First-principles data

reaction HI* → H* + I* on Mo(110) precovered with 1.7 PhEt per nm², 1.75 nm² cell, PhEt: ethylbenzene
functional: rev-vdW-DF2
remark: this method missed its lab check on clean surfaces' barriers; the search may have missed a lower arrangement of the layer; the clean surface was searched harder than the layer; the saddle is mainly another motion than the bond's breaking; the clean surface's cell may differ in width; the clean surface's value is doubtful
transition-state destabilisation relative to the clean surface, both energies referenced to the gas (positive = less stable): 0.07 eV

elementary step NH3* → NH2* + H* on the Ru(10-15) surface precovered by 2.4 Me-amd nm⁻², 1.69 nm² cell, Me-amd: N,N'-dimethylacetamidinate
functional: optB88-vdW//rev-vdW-DF2
remark: the same calculation in rev-vdW-DF2 missed its lab check on clean surfaces' barriers; the clean surface's cell may differ in width
transition-state destabilisation relative to the clean surface, both energies referenced to the gas (positive = less stable): 0.68 eV